Relaxed structures from a DFT study of these cases:
- MoCl5 adsorbed on a full inhibitor layer of phenylphosphonic acid (bound by PhPO3H2 + OH* → PC6H6O3* + H2O; 3.6 per nm²) on amorphous Al2O3 with 7.2 OH per nm²
- the reaction [C6H5O3P]H* + MoCl5 → [C6H5O3P]MoCl4* + HCl at a full inhibitor layer of phenylphosphonic acid (bound by PhPO3H2 + OH* → PC6H6O3* + H2O; 3.6 per nm²) on amorphous Al2O3 with 7.2 OH per nm²
- the reaction MoCl5 → MoCl4* + Cl* at a full inhibitor layer of phenylphosphonic acid (bound by PhPO3H2 + OH* → PC6H6O3* + H2O; 3.6 per nm²) on amorphous Al2O3 with 7.2 OH per nm²
- the reaction O-H* + MoCl5 → O-MoCl4* + HCl at a full inhibitor layer of phenylphosphonic acid (bound by PhPO3H2 + OH* → PC6H6O3* + H2O; 3.6 per nm²) on amorphous Al2O3 with 7.2 OH per nm²
- MoCl5 adsorbed on a full inhibitor layer of phenylphosphonic acid (bound by PhPO3H2 + OH* → PC6H6O3* + H2O; 3.6 per nm²), less one molecule per cell, on amorphous Al2O3 with 7.2 OH per nm²
- the reaction O-H* + MoCl5 → O-MoCl4* + HCl at a full inhibitor layer of phenylphosphonic acid (bound by PhPO3H2 + OH* → PC6H6O3* + H2O; 3.6 per nm²), less one molecule per cell, on amorphous Al2O3 with 7.2 OH per nm²
- the reaction MoCl5 → MoCl4* + Cl* at a full inhibitor layer of phenylphosphonic acid (bound by PhPO3H2 + OH* → PC6H6O3* + H2O; 3.6 per nm²), less one molecule per cell, on amorphous Al2O3 with 7.2 OH per nm²
- the reaction [C6H5O3P]H* + MoCl5 → [C6H5O3P]MoCl4* + HCl at a full inhibitor layer of phenylphosphonic acid (bound by PhPO3H2 + OH* → PC6H6O3* + H2O; 3.6 per nm²), less one molecule per cell, on amorphous Al2O3 with 7.2 OH per nm²

They can include metastable forms and reference structures, such as a clean host or a free molecule. Learned potentials proposed many of the starting structures, and made any amorphous part.

A slab (Al36C24Cl4H33MoO69P4, net moment 1 μB), relaxed in r2SCAN+rVV10 with the first 52 atoms held:
171
Lattice="10.3634 0 0 -0.0736 10.699 0 0 0 32.5" pbc="T T F"
H 0.559 4.656 6
H 9.607 0.713 6.199
H 5.632 10.403 6.731
O 0.467 5.129 6.829
O 9.748 10.666 6.761
H 9.216 6.821 7.071
O 5.081 10.394 7.52
H 5.85 3.325 7.611
H 1.074 0.032 7.696
O 8.667 6.339 7.703
O 9.895 2.857 7.856
O 7.309 9.059 7.923
O 7.394 1.112 8.008
O 5.21 2.731 8.013
O 2.407 3.369 8.13
Al 9.449 4.684 8.081
Al 1.776 5.05 8.104
O 2.843 6.349 8.106
Al 8.641 10.293 8.097
O 1.708 0.529 8.281
Al 1.059 2.227 8.485
Al 5.694 1.061 8.626
O 7.882 4.029 8.639
O 9.609 8.793 8.656
Al 8.473 2.212 8.85
Al 5.698 9.097 8.78
Al 8.071 7.672 8.858
O 3.776 9.044 9.201
Al 3.864 3.176 9.336
O 0.419 4.942 9.326
O 9.387 0.712 9.424
Al 3.141 7.388 9.432
O 4.031 1.361 9.509
O 6.329 7.542 9.528
Al 2.936 10.63 9.5
O 5.972 10.427 9.972
Al 6.879 4.149 10.114
O 0.801 2.328 10.245
O 5.134 4.168 10.174
Al 10.305 8.272 10.16
O 1.593 7.613 10.329
O 9.011 7.104 10.36
O 7.605 2.534 10.503
O 2.728 4.054 10.619
Al 0.226 0.58 10.739
O 4.096 6.629 10.674
Al 0.954 4.024 10.781
O 1.936 10.629 10.955
O 7.274 5.504 11.122
Al 5.875 6.843 11.183
O 9.971 9.604 11.252
Al 4.009 4.947 11.604
Al 8.89 5.926 11.692
Al 5.901 10.111 11.664
O 9.988 4.504 11.845
Al 8.084 1.751 12.032
Al 2.054 7.376 12.086
O 9.809 1.289 12.203
O 6.396 8.42 12.179
O 7.055 0.45 12.563
O 2.321 5.748 12.565
O 5.279 5.886 12.582
Al 2.64 10.38 12.68
O 4.524 10.604 12.681
O 0.313 7.514 12.797
O 2.884 8.655 12.794
Al 10.091 9.199 12.914
O 3.761 3.901 13.088
O 7.917 3.057 13.187
O 2.445 1.391 13.4
Al 9.408 4.019 13.539
O 8.872 5.851 13.568
O 0.914 10.223 13.589
Al 0.546 1.273 13.67
Al 7.055 8.537 13.855
Al 3.739 2.429 14.002
O 8.777 8.996 14.047
Al 5.638 0.415 14.076
O 5.498 2.166 14.055
O 0.36 2.992 14.144
Al 2.654 4.911 14.103
Al 5.359 5.962 14.28
Al 0.057 6.796 14.424
Al 6.9 3.098 14.68
O 6.664 7.095 14.748
O 6.684 9.973 14.848
O 1.05 5.359 14.886
H 1.551 8.686 14.903
O 9.474 1.034 14.961
O 6.302 4.694 15.005
O 3.747 6.115 14.986
O 8.727 3.99 15.295
Al 7.795 5.682 15.326
O 1.425 7.797 15.289
O 4.276 0.488 15.4
O 3.017 3.454 15.359
Al 8.469 10.29 15.424
Al 9.848 2.627 15.798
H 0.821 5.154 15.839
O 9.276 6.86 15.809
Al 2.995 7.289 16.044
H 1.892 2.797 16.08
O 3.788 8.839 16.063
O 6.869 2.144 16.206
H 3.442 3.765 16.213
O 1.889 10.565 16.179
H 0.471 9.88 16.29
P 3.374 10.3 16.338
O 9.9 9.539 16.432
H 1.419 1.343 16.497
O 1.145 2.307 16.571
O 7.887 0.062 17.096
O 7.862 5.681 17.215
P 7.726 1.568 17.333
P 9.297 6.215 17.287
O 9.08 2.268 17.405
O 0.114 5.299 17.352
H 9.732 9.574 17.381
O 3.654 4.222 17.732
O 3.058 6.685 17.716
H 5.571 9.482 18.046
H 5.151 2.687 18.07
C 3.701 10.549 18.077
H 1.946 0.929 18.444
H 1.165 7.619 18.381
P 3.328 5.409 18.569
C 9.392 7.476 18.55
C 4.81 9.945 18.666
H 1.544 3.172 18.783
C 2.816 0.465 18.886
C 6.942 1.84 18.899
C 0.285 7.973 18.9
C 5.685 2.408 18.967
H 7.28 7.557 18.956
C 8.26 7.925 19.236
C 1.278 3.864 19.571
O 4.448 5.75 19.635
C 1.943 5.088 19.659
C 0.418 8.891 19.93
H 8.616 1.056 19.996
Cl 7.339 4.951 20.026
C 4.921 9.922 20.044
C 7.634 1.507 20.071
C 5.099 2.632 20.214
H 4.069 2.961 20.248
H 1.401 9.252 20.196
C 2.941 0.443 20.268
H 10.074 2.638 20.343
C 8.407 8.819 20.291
C 0.244 3.573 20.446
H 5.773 9.444 20.495
C 9.662 9.299 20.641
C 1.577 5.996 20.656
H 2.134 6.919 20.77
H 2.189 0.926 20.883
H 7.546 9.14 20.858
C 3.944 10.49 20.851
Mo 5.511 5.243 21.248
C 7.061 1.731 21.307
C 5.781 2.279 21.382
C 10.225 4.494 21.419
C 0.526 5.711 21.518
H 9.767 9.986 21.474
Cl 5.466 7.383 21.925
H 4.037 10.44 21.93
H 9.414 4.263 22.102
H 7.592 1.476 22.217
H 5.303 2.387 22.346
Cl 3.644 4.495 22.302
H 0.238 6.429 22.277
Cl 6.763 4.767 23.177

A slab (Al36C18Cl5H29MoO67P3, net moment 1 μB), relaxed in r2SCAN+rVV10 with the first 52 atoms held:
159
Lattice="10.3634 0 0 -0.0736 10.699 0 0 0 30" pbc="T T F"
H 0.559 4.656 6
H 9.607 0.713 6.199
H 5.632 10.403 6.731
O 0.467 5.129 6.829
O 9.748 10.666 6.761
H 9.216 6.821 7.071
O 5.081 10.394 7.52
H 5.85 3.325 7.611
H 1.074 0.032 7.696
O 8.667 6.339 7.703
O 9.895 2.857 7.856
O 7.309 9.059 7.923
O 7.394 1.112 8.008
O 5.21 2.731 8.013
O 2.407 3.369 8.13
Al 9.449 4.684 8.081
Al 1.776 5.05 8.104
O 2.843 6.349 8.106
Al 8.641 10.293 8.097
O 1.708 0.529 8.281
Al 1.059 2.227 8.485
Al 5.694 1.061 8.626
O 7.882 4.029 8.639
O 9.609 8.793 8.656
Al 8.473 2.212 8.85
Al 5.698 9.097 8.78
Al 8.071 7.672 8.858
O 3.776 9.044 9.201
Al 3.864 3.176 9.336
O 0.419 4.942 9.326
O 9.387 0.712 9.424
Al 3.141 7.388 9.432
O 4.031 1.361 9.509
O 6.329 7.542 9.528
Al 2.936 10.63 9.5
O 5.972 10.427 9.972
Al 6.879 4.149 10.114
O 0.801 2.328 10.245
O 5.134 4.168 10.174
Al 10.305 8.272 10.16
O 1.593 7.613 10.329
O 9.011 7.104 10.36
O 7.605 2.534 10.503
O 2.728 4.054 10.619
Al 0.226 0.58 10.739
O 4.096 6.629 10.674
Al 0.954 4.024 10.781
O 1.936 10.629 10.955
O 7.274 5.504 11.122
Al 5.875 6.843 11.183
O 9.971 9.604 11.252
Al 4.009 4.947 11.604
Al 8.894 5.926 11.703
Al 5.914 10.118 11.687
O 9.965 4.466 11.858
Al 8.08 1.711 12.01
Al 1.945 7.297 12.047
O 9.829 1.331 12.202
O 6.35 8.397 12.189
O 7.205 0.323 12.453
O 2.298 5.704 12.522
O 5.289 5.887 12.573
O 0.206 7.426 12.679
Al 2.575 10.404 12.67
O 4.45 10.527 12.691
Al 10.05 9.151 12.913
O 2.754 8.54 12.981
O 3.832 3.934 13.108
O 7.829 2.964 13.229
O 2.42 1.388 13.411
O 0.886 10.23 13.519
Al 9.338 3.953 13.558
O 8.817 5.787 13.579
Al 0.517 1.271 13.685
Al 6.855 8.522 13.931
Al 3.677 2.465 13.996
O 8.715 8.908 14.026
Al 2.645 4.942 14.12
O 5.345 1.904 14.204
O 0.296 2.952 14.217
Al 5.333 5.919 14.278
Al 5.246 0.104 14.386
Al 10.28 6.736 14.364
O 4.817 8.742 14.579
Al 6.748 2.945 14.687
Al 3.068 8.003 14.703
O 0.988 5.34 14.773
O 3.67 6.3 14.815
O 6.695 6.991 14.808
O 6.739 10.104 14.925
O 9.547 0.966 15.04
O 6.208 4.59 15.018
O 1.19 7.892 15.022
Al 8.475 10.252 15.25
O 2.982 3.521 15.298
O 8.654 3.927 15.315
Al 7.743 5.57 15.38
H 5.107 8.626 15.497
O 3.96 0.322 15.667
H 0.818 5.112 15.722
Al 9.783 2.605 15.863
H 2.303 3.185 15.915
O 9.296 6.733 15.87
H 1.032 8.249 15.901
O 6.794 2.095 16.294
O 3.064 8.758 16.385
P 3.066 10.253 16.728
O 1.728 0.106 16.831
H 1.401 1.34 16.846
O 1.057 2.421 16.768
O 8.732 9.725 16.902
H 9.618 9.892 17.244
O 0.086 5.017 17.319
O 7.868 5.568 17.28
P 9.334 6.02 17.306
O 8.973 2.271 17.477
H 5.495 4.122 17.513
P 7.488 1.968 17.648
H 1.002 2.812 17.653
H 7.818 10.544 17.781
O 7.298 0.547 18.25
C 3.861 10.382 18.322
H 1.37 7.157 18.414
H 4.438 8.314 18.411
H 3.489 1.782 18.523
C 5.833 4.021 18.538
C 9.587 7.225 18.597
C 6.76 3.037 18.872
C 0.529 7.596 18.941
C 4.432 9.264 18.933
C 3.92 0.905 18.995
H 7.495 7.495 18.987
H 4.663 5.667 19.256
C 8.501 7.777 19.277
Cl 2.198 4.151 19.52
C 5.374 4.893 19.519
Cl 0.58 1.471 19.992
C 0.743 8.507 19.968
C 7.198 2.911 20.192
H 1.753 8.803 20.229
C 4.969 9.37 20.21
C 4.458 1.008 20.268
C 8.72 8.672 20.314
H 7.902 2.127 20.454
H 5.404 8.497 20.683
C 10.02 9.029 20.665
H 4.449 1.965 20.778
C 5.82 4.775 20.83
H 7.879 9.107 20.84
C 4.941 10.589 20.879
Cl 9.823 5.076 20.998
Mo 0.813 3.353 21.189
C 6.725 3.774 21.171
H 10.184 9.721 21.483
H 5.453 5.455 21.59
H 5.359 10.671 21.876
H 7.067 3.665 22.194
Cl 2.522 3.464 22.637
Cl 9.866 2.379 22.845

A slab (Al36C18Cl5H29MoO67P3, net moment 1 μB), relaxed in r2SCAN+rVV10 with the first 52 atoms held:
159
Lattice="10.3634 0 0 -0.0736 10.699 0 0 0 30" pbc="T T F"
H 0.559 4.656 6
H 9.607 0.713 6.199
H 5.632 10.403 6.731
O 0.467 5.129 6.829
O 9.748 10.666 6.761
H 9.216 6.821 7.071
O 5.081 10.394 7.52
H 5.85 3.325 7.611
H 1.074 0.032 7.696
O 8.667 6.339 7.703
O 9.895 2.857 7.856
O 7.309 9.059 7.923
O 7.394 1.112 8.008
O 5.21 2.731 8.013
O 2.407 3.369 8.13
Al 9.449 4.684 8.081
Al 1.776 5.05 8.104
O 2.843 6.349 8.106
Al 8.641 10.293 8.097
O 1.708 0.529 8.281
Al 1.059 2.227 8.485
Al 5.694 1.061 8.626
O 7.882 4.029 8.639
O 9.609 8.793 8.656
Al 8.473 2.212 8.85
Al 5.698 9.097 8.78
Al 8.071 7.672 8.858
O 3.776 9.044 9.201
Al 3.864 3.176 9.336
O 0.419 4.942 9.326
O 9.387 0.712 9.424
Al 3.141 7.388 9.432
O 4.031 1.361 9.509
O 6.329 7.542 9.528
Al 2.936 10.63 9.5
O 5.972 10.427 9.972
Al 6.879 4.149 10.114
O 0.801 2.328 10.245
O 5.134 4.168 10.174
Al 10.305 8.272 10.16
O 1.593 7.613 10.329
O 9.011 7.104 10.36
O 7.605 2.534 10.503
O 2.728 4.054 10.619
Al 0.226 0.58 10.739
O 4.096 6.629 10.674
Al 0.954 4.024 10.781
O 1.936 10.629 10.955
O 7.274 5.504 11.122
Al 5.875 6.843 11.183
O 9.971 9.604 11.252
Al 4.009 4.947 11.604
Al 8.895 5.927 11.706
Al 5.914 10.119 11.69
O 9.968 4.469 11.851
Al 8.085 1.713 12.009
Al 1.938 7.317 12.051
O 9.832 1.334 12.2
O 6.348 8.393 12.19
O 7.205 0.33 12.45
O 2.3 5.722 12.512
O 5.287 5.861 12.574
O 0.207 7.438 12.689
Al 2.572 10.401 12.681
O 4.45 10.539 12.7
Al 10.04 9.16 12.915
O 2.766 8.539 12.991
O 3.77 3.917 13.108
O 7.835 2.975 13.219
O 2.419 1.389 13.43
O 0.883 10.235 13.515
Al 9.347 3.959 13.555
O 8.835 5.783 13.579
Al 0.51 1.277 13.693
Al 6.85 8.517 13.941
Al 3.698 2.44 13.978
O 8.711 8.918 14.029
Al 2.627 4.961 14.094
O 5.356 1.911 14.227
O 0.324 2.976 14.202
Al 5.358 5.917 14.279
Al 5.246 0.099 14.4
Al 10.285 6.754 14.382
O 4.848 8.698 14.556
Al 6.795 2.94 14.7
Al 3.088 7.979 14.716
O 1.008 5.359 14.794
O 3.684 6.26 14.822
O 6.716 6.971 14.803
O 6.734 10.103 14.92
O 9.525 0.99 15.01
O 6.199 4.573 15.043
O 1.213 7.897 15.045
O 8.657 3.913 15.314
Al 8.465 10.272 15.252
O 3.017 3.489 15.387
Al 7.758 5.564 15.414
H 5.108 8.608 15.486
O 3.957 0.276 15.668
H 0.845 5.17 15.762
H 1.018 8.43 15.824
Al 9.808 2.603 15.879
O 9.276 6.753 15.864
H 3.677 3.762 16.036
H 1.827 2.785 16.23
O 6.845 2.058 16.279
O 3.179 8.678 16.403
O 1.079 2.343 16.704
P 3.058 10.179 16.722
O 1.619 10.63 16.742
H 1.332 1.337 16.784
O 8.705 9.758 16.898
O 0.155 5.123 17.312
O 7.908 5.542 17.295
P 9.354 6.069 17.324
H 9.59 9.858 17.268
H 5.344 3.88 17.397
O 9.01 2.271 17.487
P 7.523 1.981 17.652
H 7.807 10.564 17.819
H 1.273 7.578 18.228
O 7.309 0.582 18.29
C 3.793 10.395 18.336
H 3.415 1.802 18.41
C 5.675 3.893 18.429
C 9.522 7.324 18.571
H 4.339 8.329 18.569
C 6.748 3.091 18.803
C 0.4 7.934 18.766
C 3.83 0.952 18.943
C 4.32 9.308 19.034
H 4.229 5.349 19.067
H 7.445 7.289 19.115
C 8.405 7.766 19.283
C 5.071 4.73 19.358
Cl 0.932 3.376 19.619
C 0.514 9.005 19.645
H 1.473 9.491 19.781
C 7.232 3.143 20.111
C 4.318 1.123 20.23
C 8.531 8.821 20.175
C 9.762 9.447 20.347
C 4.794 9.478 20.329
H 8.066 2.517 20.408
H 4.303 2.106 20.687
C 5.552 4.777 20.663
H 7.663 9.178 20.716
C 4.832 0.034 20.926
H 5.183 8.626 20.874
C 6.636 3.988 21.037
H 9.852 10.284 21.03
Cl 2.261 6.134 21.124
H 5.072 5.421 21.389
Mo 0.963 4.283 21.59
H 5.204 0.167 21.935
H 7.018 4.028 22.049
Cl 9.664 5.757 21.995
Cl 10.02 2.719 22.684
Cl 2.658 3.603 22.93

A slab (Al36C18Cl5H29MoO67P3, net moment 1 μB), relaxed in r2SCAN+rVV10 with the first 52 atoms held:
159
Lattice="10.3634 0 0 -0.0736 10.699 0 0 0 30" pbc="T T F"
H 0.559 4.656 6
H 9.607 0.713 6.199
H 5.632 10.403 6.731
O 0.467 5.129 6.829
O 9.748 10.666 6.761
H 9.216 6.821 7.071
O 5.081 10.394 7.52
H 5.85 3.325 7.611
H 1.074 0.032 7.696
O 8.667 6.339 7.703
O 9.895 2.857 7.856
O 7.309 9.059 7.923
O 7.394 1.112 8.008
O 5.21 2.731 8.013
O 2.407 3.369 8.13
Al 9.449 4.684 8.081
Al 1.776 5.05 8.104
O 2.843 6.349 8.106
Al 8.641 10.293 8.097
O 1.708 0.529 8.281
Al 1.059 2.227 8.485
Al 5.694 1.061 8.626
O 7.882 4.029 8.639
O 9.609 8.793 8.656
Al 8.473 2.212 8.85
Al 5.698 9.097 8.78
Al 8.071 7.672 8.858
O 3.776 9.044 9.201
Al 3.864 3.176 9.336
O 0.419 4.942 9.326
O 9.387 0.712 9.424
Al 3.141 7.388 9.432
O 4.031 1.361 9.509
O 6.329 7.542 9.528
Al 2.936 10.63 9.5
O 5.972 10.427 9.972
Al 6.879 4.149 10.114
O 0.801 2.328 10.245
O 5.134 4.168 10.174
Al 10.305 8.272 10.16
O 1.593 7.613 10.329
O 9.011 7.104 10.36
O 7.605 2.534 10.503
O 2.728 4.054 10.619
Al 0.226 0.58 10.739
O 4.096 6.629 10.674
Al 0.954 4.024 10.781
O 1.936 10.629 10.955
O 7.274 5.504 11.122
Al 5.875 6.843 11.183
O 9.971 9.604 11.252
Al 4.009 4.947 11.604
Al 8.896 5.94 11.724
Al 5.928 10.116 11.679
O 9.968 4.485 11.876
Al 8.088 1.741 12.025
Al 1.934 7.283 12.052
O 9.822 1.329 12.182
O 6.364 8.394 12.181
O 7.194 0.36 12.439
O 2.304 5.693 12.525
O 5.291 5.897 12.583
O 0.201 7.412 12.699
Al 2.562 10.369 12.656
O 4.438 10.487 12.655
Al 10.041 9.135 12.908
O 2.751 8.514 12.99
O 3.85 3.926 13.097
O 7.854 2.981 13.29
O 2.403 1.361 13.358
O 0.879 10.209 13.509
Al 9.373 3.988 13.61
O 8.83 5.815 13.631
Al 0.511 1.258 13.652
Al 3.628 2.447 13.949
Al 6.841 8.493 13.927
O 8.706 8.883 14.021
O 5.292 1.88 14.128
Al 2.663 4.923 14.115
O 0.306 2.932 14.181
Al 5.213 0.086 14.327
Al 5.361 5.923 14.291
Al 10.272 6.76 14.426
Al 6.641 2.926 14.625
O 4.815 8.69 14.571
Al 3.078 7.965 14.713
O 0.999 5.345 14.77
O 3.683 6.266 14.824
O 6.726 6.983 14.835
O 6.695 10.105 14.84
O 9.519 0.947 14.955
O 6.251 4.588 15.006
O 1.207 7.892 15.047
Al 8.415 10.279 15.172
O 2.931 3.47 15.254
O 8.813 4.02 15.412
Al 7.777 5.552 15.441
H 5.108 8.604 15.491
O 3.939 0.305 15.609
H 0.856 5.029 15.673
Al 9.771 2.536 15.843
H 1.017 8.39 15.848
H 2.248 3.127 15.878
O 9.39 6.724 16.016
O 6.707 2.173 16.24
O 3.109 8.736 16.406
O 1.579 10.681 16.609
H 1.404 1.017 16.653
O 1.005 2.373 16.68
P 3.063 10.237 16.672
O 8.497 9.789 16.825
O 7.749 5.71 17.326
H 9.319 9.939 17.301
O 8.887 2.123 17.396
P 9.129 6.328 17.534
P 7.386 1.972 17.596
H 0.924 2.527 17.639
H 5.511 4.265 17.615
H 7.52 10.545 17.684
Cl 2.637 4.599 18.149
O 10.252 5.432 18.054
H 0.768 8.284 18.1
O 7.038 0.567 18.16
H 3.443 1.98 18.165
C 3.688 10.545 18.298
C 5.879 4.094 18.619
C 9.1 7.75 18.595
H 4.096 8.477 18.718
C 10.257 8.526 18.694
C 3.749 1.151 18.795
C 6.778 3.062 18.863
C 4.099 9.487 19.107
H 7.088 7.452 19.285
C 7.984 8.057 19.371
H 4.777 5.725 19.478
C 10.296 9.617 19.552
H 0.829 10.225 19.614
Cl 0.451 2.678 19.706
C 5.469 4.913 19.668
Mo 1.075 4.938 19.817
C 4.136 1.393 20.103
Cl 2.058 7.02 20.109
C 7.248 2.837 20.161
C 8.037 9.133 20.247
H 7.939 2.024 20.349
C 9.186 9.91 20.337
C 4.472 9.736 20.421
H 4.128 2.406 20.485
H 7.17 9.383 20.844
C 4.527 0.335 20.917
Cl 9.56 5.531 20.926
H 9.295 0.054 21.017
C 5.936 4.689 20.956
H 4.759 8.909 21.06
C 6.823 3.645 21.205
Cl 2.346 4.299 21.604
H 5.605 5.326 21.768
H 4.814 0.527 21.944
H 7.191 3.468 22.208

A slab (Al36C18H29O67P3), relaxed in r2SCAN+rVV10 with the first 52 atoms held:
153
Lattice="10.3634 0 0 -0.0736 10.699 0 0 0 30" pbc="T T F"
H 0.559 4.656 6
H 9.607 0.713 6.199
H 5.632 10.403 6.731
O 0.467 5.129 6.829
O 9.748 10.666 6.761
H 9.216 6.821 7.071
O 5.081 10.394 7.52
H 5.85 3.325 7.611
H 1.074 0.032 7.696
O 8.667 6.339 7.703
O 9.895 2.857 7.856
O 7.309 9.059 7.923
O 7.394 1.112 8.008
O 5.21 2.731 8.013
O 2.407 3.369 8.13
Al 9.449 4.684 8.081
Al 1.776 5.05 8.104
O 2.843 6.349 8.106
Al 8.641 10.293 8.097
O 1.708 0.529 8.281
Al 1.059 2.227 8.485
Al 5.694 1.061 8.626
O 7.882 4.029 8.639
O 9.609 8.793 8.656
Al 8.473 2.212 8.85
Al 5.698 9.097 8.78
Al 8.071 7.672 8.858
O 3.776 9.044 9.201
Al 3.864 3.176 9.336
O 0.419 4.942 9.326
O 9.387 0.712 9.424
Al 3.141 7.388 9.432
O 4.031 1.361 9.509
O 6.329 7.542 9.528
Al 2.936 10.63 9.5
O 5.972 10.427 9.972
Al 6.879 4.149 10.114
O 0.801 2.328 10.245
O 5.134 4.168 10.174
Al 10.305 8.272 10.16
O 1.593 7.613 10.329
O 9.011 7.104 10.36
O 7.605 2.534 10.503
O 2.728 4.054 10.619
Al 0.226 0.58 10.739
O 4.096 6.629 10.674
Al 0.954 4.024 10.781
O 1.936 10.629 10.955
O 7.274 5.504 11.122
Al 5.875 6.843 11.183
O 9.971 9.604 11.252
Al 4.009 4.947 11.604
Al 8.893 5.927 11.704
Al 5.92 10.118 11.687
O 9.97 4.473 11.858
Al 8.095 1.719 12.005
Al 1.94 7.296 12.049
O 9.832 1.317 12.204
O 6.363 8.398 12.191
O 7.194 0.351 12.449
O 2.29 5.703 12.527
O 5.289 5.888 12.576
O 0.208 7.44 12.687
Al 2.572 10.39 12.664
O 4.446 10.512 12.68
Al 10.045 9.16 12.917
O 2.756 8.531 12.982
O 3.829 3.941 13.11
O 7.857 2.979 13.225
O 2.425 1.368 13.415
O 0.892 10.223 13.521
Al 9.368 3.974 13.573
O 8.822 5.808 13.572
Al 0.519 1.263 13.692
Al 6.878 8.508 13.931
Al 3.649 2.473 13.985
O 8.72 8.932 14.045
Al 2.634 4.943 14.126
O 5.309 1.9 14.18
O 0.316 2.946 14.193
Al 5.342 5.904 14.283
Al 5.233 0.095 14.366
Al 10.277 6.747 14.368
Al 6.725 2.922 14.611
O 4.787 8.74 14.593
Al 3.067 7.992 14.706
O 0.979 5.345 14.786
O 3.675 6.289 14.822
O 6.694 6.983 14.816
O 6.716 10.092 14.882
O 6.238 4.568 15.003
O 1.205 7.889 15.031
O 9.578 0.964 15.063
O 2.961 3.512 15.299
O 8.736 3.983 15.328
Al 8.436 10.297 15.258
Al 7.763 5.568 15.402
H 5.111 8.617 15.497
O 3.995 0.332 15.714
H 0.817 5.142 15.743
Al 9.815 2.618 15.878
H 2.253 3.176 15.904
O 9.294 6.774 15.872
H 1.038 8.234 15.914
O 6.947 1.954 16.114
O 3.05 8.766 16.41
O 1.74 0.103 16.833
O 1.055 2.484 16.763
P 3.107 10.25 16.752
H 1.497 1.138 16.853
O 8.551 9.792 16.93
H 4.924 3.295 16.961
O 7.894 5.594 17.299
P 9.345 6.096 17.33
H 9.419 9.814 17.344
O 0.145 5.153 17.387
O 8.946 2.368 17.512
P 7.46 2.046 17.557
H 0.961 2.914 17.622
H 7.677 10.647 17.834
C 5.284 3.693 17.9
H 3.626 5.034 18.095
H 1.302 7.52 18.237
O 7.207 0.698 18.289
C 6.486 3.244 18.447
H 4.504 8.321 18.419
C 3.852 10.373 18.366
C 4.549 4.679 18.543
H 3.384 1.745 18.614
C 9.54 7.369 18.566
C 0.445 7.921 18.77
C 4.468 9.265 18.951
C 3.865 0.882 19.061
H 7.465 7.432 19.098
C 8.445 7.861 19.276
C 6.931 3.764 19.661
C 5.004 5.206 19.746
C 0.608 8.984 19.65
H 1.587 9.427 19.787
H 7.872 3.429 20.081
H 4.436 5.984 20.245
C 8.618 8.906 20.174
C 5.01 9.37 20.225
C 4.43 0.989 20.323
C 6.189 4.74 20.31
C 9.874 9.475 20.35
H 5.473 8.503 20.683
H 7.766 9.306 20.71
H 4.405 1.939 20.844
C 4.962 10.58 20.906
H 10 10.307 21.032
H 6.542 5.151 21.248
H 5.398 10.664 21.895
